First-principles data

K₈Li₆Be₆GeF₃₀ [Pm-3, #200]; r2SCAN+rVV10; formation energy from the elements -3.28 eV atom⁻¹
N-phase NaNbO₃; r2SCAN; density ρ 4.55 g cm⁻³; E_compound − E_competing phases -51 meV per atom; cohesive energy 5.95 eV atom⁻¹; vs expt.: NaNbO3 (Pbcm): density = 4.57 g/cm³ (theoretical (X-ray) density)
Ti-Mo-Sn compound TiMoSn [Cmcm, #63]; r2SCAN; net spin moment 0.00 Bohr magnetons per atom
scandium gallium oxide Sc₅Ga₃O₁₂ [Ia-3d, #230]; r2SCAN; ε_inf 4.29; lowest optical phonon frequency at Γ 48 cm-1; highest zone-centre vibrational frequency including the LO shift 773 cm-1; mean polar phonon frequency 66 cm-1
lithium magnesium titanium oxide Li₂MgTiO₄ [C2, #5]; r2SCAN; ε∞ (r2SCAN) 4.31
rubidium gold antimonide Rb₂AuSb [Cmcm, #63]; HSE06; computed smallest direct gap 1.67 eV
Ca2Mn4As3P [P-3m1]; r2SCAN+rVV10; density ρ 4.45 g cm⁻³; E_compound − E_competing phases 3 meV per atom; cohesive energy 4.03 eV atom⁻¹
MgTa₂O₃N₂ [Cmcm, #63]; r2SCAN; formation energy from the elements -2.34 eV atom⁻¹